Computed values

- tetragonal niobium tin hydride (Nb₃SnH₂) (P4₂/mmc): DFT (r2SCAN) maximum zone-center phonon frequency without the nonanalytic correction 1576 cm^-1, wavenumber of the softest optical phonon 94 cm^-1, frequency of H vibrating in phase with its periodic images 1291 cm^-1
- cubic SnCsBr₃: hybrid DFT (HSE06) calculated minimum direct band gap 0.70 eV
- orthorhombic Sc-Cu-Ga compound ScCu₄Ga (Cmmm): DFT (r2SCAN) volume per atom 14 A^3/atom
- triclinic tantalum sulfide (TaS₃) (P1̄): hybrid DFT (HSE06) calculated E_gap 0.9 eV; vs observed: TaS3 (orthorhombic, C2221): band gap 0.14 eV (Peierls gap 2Δ of the charge-density-wave state)
- half-Heusler PtMgSb: DFT (r2SCAN) ratio of the second-largest to the largest principal plasma energy 1
- GaGeSe (R-3m): r2SCAN+rVV10 with independent particles and r2SCAN+rVV10's gap, where absorption reaches 1 per μm optical absorption edge taken at α = 1 μm⁻¹ 0.88 eV
- monoclinic lead copper scandium sulfide (PbCuScS₃) (P2₁/m): DFT (r2SCAN) optical dielectric constant 9.36, frequency of the softest optical mode at the Brillouin-zone center 26 cm^-1, max. Gamma-point phonon frequency (incl. LO/TO splitting) 343 cm^-1
- cubic Os-Ir-Al compound OsIr₇Al₈ (Pm3̄m): DFT (r2SCAN) r2SCAN resistivity of a square wire of width 8 nm at 300 K 24.7 micro-ohm cm, electron thermal conductivity k_e at T = 300 K 380 W/m·K
- half-Heusler RuZrSb: linear response in r2SCAN EPC constant λ calculated with r2SCAN 0.86
- LiGaGe (P63mc): DFT (r2SCAN) net magnetization 0.0 μB/atom
- cubic gold tin selenide (AuSnSe) (P2₁3): DFT (r2SCAN) volume per atom 24 A^3/atom
- BaAuSi (P-6m2): DFT (r2SCAN) E_f -0.7 eV/atom
- orthorhombic BeHI (Pna2₁): DFT (r2SCAN) volume per atom 20 A^3/atom
- monoclinic CaSrSeS₃ (C2): HSE06+D3 volume per atom 22 A^3/atom
- monoclinic mercury tungsten oxide (Hg₂WO₄) (C2/c): DD-r2SCANH with spin-orbit coupling calculated E_gap 3.2 eV
- trigonal CuCaICl₂ (P3̄m1): hybrid DFT (HSE06) calculated minimum direct band gap 3.35 eV, calculated band gap in the presence of spin-orbit coupling 3.04 eV